MACE-MPA-0+D3(BJ) (machine-learned potential) run on Al₂B₂PAs₃ [No. 8] finished: G_VRH = 36.94 GPa, VRH Young's modulus = 96.73 GPa, maximum phonon frequency at Γ (simulation cell) = 453.2 cm^-1, VRH Poisson's ratio = 0.309, H_V (empirical estimate) = 5.578 GPa, longitudinal sound speed in the polycrystalline material = 5.787 km s⁻¹
MACE-MPA-0+D3(BJ) (machine-learned potential) run on Sb₂O₂S [No. 11] finished: G_VRH = 14.08 GPa, VRH Young's modulus = 36.98 GPa, VRH Poisson's ratio = 0.313
PET-OMat-S (machine-learned potential) run on AuIrSe₂ [No. 166] finished: G_VRH = 28.40 GPa, VRH Young's modulus = 77.26 GPa, elastic constant C11 = 126.6 GPa, elastic constant C12 = 51.55 GPa, elastic constant C13 = 70.61 GPa, elastic constant C33 = 237.2 GPa
PET-MAD-S 1.6 (machine-learned potential) run on Zn₃Al₃SbAs₂Se₃ [No. 8] finished: G_VRH = 32.59 GPa, VRH Young's modulus = 82.38 GPa, maximum phonon frequency at Γ (simulation cell) = 360.2 cm^-1, enthalpy of mixing ΔH_mix from the R3m end members ZnAlAsSe and ZnAlSbSe = 3.879 meV per atom, VRH Poisson's ratio = 0.264, longitudinal sound speed in the polycrystalline material = 4.729 km s⁻¹
GGA-PBEsol run on PbZn₅S₄Te₂ [No. 8] finished: G_VRH = 13.24 GPa, VRH Young's modulus = 36.44 GPa, VRH Poisson's ratio = 0.377, longitudinal sound speed in the polycrystalline material = 3.541 km s⁻¹, aggregate shear-wave velocity V_S = 1.576 km s⁻¹
PET-OMat-S+D3(BJ) (machine-learned potential) run on AuGaTe2 [I-42d] finished: G_VRH = 19.26 GPa, VRH Young's modulus = 51.51 GPa, elastic constant C11 = 70.09 GPa, elastic constant C12 = 45.67 GPa, elastic constant C13 = 44.39 GPa, elastic constant C33 = 65.29 GPa
PET-OMat-S (machine-learned potential) run on Nb5Mo3 [Pmm2] finished: G_VRH = 44.76 GPa, VRH Young's modulus = 124.9 GPa, VRH Poisson's ratio = 0.395, longitudinal sound speed in the polycrystalline material = 5.342 km s⁻¹, aggregate shear-wave velocity V_S = 2.224 km s⁻¹, θ_D from the mean sound velocity = 289.8 K
MACE-MPA-0 (machine-learned potential) run on RuRh₄Al₅ [No. 123] finished: G_VRH = 117.6 GPa, VRH Young's modulus = 295.8 GPa, elastic constant C11 = 350.6 GPa, elastic constant C12 = 130.8 GPa, elastic constant C13 = 126.3 GPa, elastic constant C33 = 361.1 GPa
GGA-PBEsol run on ScInSe2 [Amm2] finished: G_VRH = 31.88 GPa, VRH Young's modulus = 79.12 GPa, VRH Poisson's ratio = 0.241, longitudinal sound speed in the polycrystalline material = 3.939 km s⁻¹, aggregate shear-wave velocity V_S = 2.302 km s⁻¹, θ_D from the mean sound velocity = 271.6 K
Stillinger-Weber (force field) run on CdZn6S7 [R3m] finished: G_VRH = 26.49 GPa, VRH Young's modulus = 71.32 GPa, elastic constant C11 = 112.4 GPa, elastic constant C12 = 55.36 GPa, elastic constant C13 = 59.51 GPa, elastic constant C33 = 123.4 GPa
PET-OMat-S (machine-learned potential) run on Hg₅S₂SeTe₂ [No. 160] finished: G_VRH = 14.19 GPa, VRH Young's modulus = 38.01 GPa, elastic constant C11 = 57.91 GPa, elastic constant C12 = 31.47 GPa, elastic constant C13 = 26.59 GPa, elastic constant C33 = 69.52 GPa
PET-OMat-S+D3(BJ) (machine-learned potential) run on Ba₂TiPdO₆ [No. 225] finished: G_VRH = 88.94 GPa, VRH Young's modulus = 222.6 GPa, elastic constant C11 = 254.2 GPa, elastic constant C12 = 96.78 GPa, elastic constant C44 = 96.49 GPa, VRH Poisson's ratio = 0.251